Simulation summary

tin molybdenum telluride (Sn₂MoTe₅) (P3̄m1, trigonal); r²SCAN+rVV10 (remark: the magnetic order is undecided); largest site-resolved magnetic moment 2.14 μ_B; net magnetization 0.00 T; absolute DOS spin polarization at EF 0.00 %; energy of the lowest non-ferromagnetic order relative to the ferromagnetic state -2 meV per magnetic atom
chromium gallium silicide (Cr₂Ga₃Si) (Cmmm, orthorhombic); r²SCAN; largest site-resolved magnetic moment 2.86 μ_B; net magnetization 0.00 T; absolute DOS spin polarization at EF 0.00 %; energy of the lowest non-ferromagnetic order relative to the ferromagnetic state -145 meV per magnetic atom
Cs₂Cm₂O₅ (Pbam, orthorhombic); r²SCAN; largest site-resolved magnetic moment 5.67 μ_B; net magnetization 0.76 T; absolute DOS spin polarization at EF 100 %; energy of the lowest non-ferromagnetic order relative to the ferromagnetic state 5 meV per magnetic atom
Ba₂LuO₃(O₂) (P2₁/c, monoclinic); r²SCAN; largest site-resolved magnetic moment 0.31 μ_B; net magnetization 0.00 T; energy of the lowest non-ferromagnetic order relative to the ferromagnetic state -3 meV per magnetic atom
MnFeGa2 (P4/mmm); r²SCAN; largest site-resolved magnetic moment 3.35 μ_B; net magnetization 0.00 T; absolute DOS spin polarization at EF 0.00 %; energy of the lowest non-ferromagnetic order relative to the ferromagnetic state -88 meV per magnetic atom
NaV(SO₄)F₂ (Pccn, orthorhombic); r²SCAN+U; largest site-resolved magnetic moment 1.50 μ_B; net magnetization 0.00 T; energy of the lowest non-ferromagnetic order relative to the ferromagnetic state -2 meV per magnetic atom
HfFe2Pt5 (I4/mmm); r²SCAN; largest site-resolved magnetic moment 3.37 μ_B; net magnetization 0.74 T; absolute DOS spin polarization at EF 26 %; energy of the lowest non-ferromagnetic order relative to the ferromagnetic state 11 meV per magnetic atom
CuAl2-type iron digermanide; OFR2; largest site-resolved magnetic moment 1.59 μ_B; net magnetization 0.00 T; absolute DOS spin polarization at EF 0.00 %; energy of the lowest non-ferromagnetic order relative to the ferromagnetic state -27 meV per magnetic atom; vs experiment: ordered moment 1 μB (for Fe, 4.2 K, approximate)